First-principles data

At the r2SCAN+rVV10 level, a 3-atom Fe cluster on α-cristobalite SiO2(101) with 4.9 F per nm² (unreacted with the surface) (remark: this method missed its lab check; rests on an intact structure that is metastable against reacting with the surface; the flat form isn't level) shows a relative energy of the upright or heaped isomer with respect to the flat-lying isomer of -0.23 eV.